{"formula": "LiNbO3", "sg": "R3c", "case": "cleavage on the (10-10) plane, LiNbO3-type structure", "xc": "r2SCAN", "remark": "this method missed its lab check; a lower magnetic state may have been missed; a lower structure may be missing; may depend on the slab's thickness; leaves out plastic flow and lattice trapping", "mode I critical stress intensity factor from the Griffith criterion, minimized over crack-front directions [MPa m^0.5]": 0.65, "Griffith K_Ic for the toughest crack-front direction [MPa m^0.5]": 0.67}